Computed values

PET-MAD-S 1.6 (machine-learned potential) predicts that InTlF6 (R-3) has an arithmetic mean of the Voigt and Reuss shear moduli of 17.67 GPa, an E_VRH of 43.68 GPa, an elastic tensor component C11 of 42.86 GPa, an elastic tensor component C12 of 6.28 GPa, an elastic tensor component C13 of 27.70 GPa and an elastic tensor component C33 of 68.08 GPa.
PET-OMAD-S (machine-learned potential) gives ordered Rb2K0.5Na0.5As (P-6m2) an arithmetic mean of the Voigt and Reuss shear moduli of 7.12 GPa, an E_VRH of 18.24 GPa, an elastic tensor component C11 of 24.54 GPa, an elastic tensor component C12 of 12.08 GPa, an elastic tensor component C13 of 7.01 GPa and an elastic tensor component C33 of 24.11 GPa.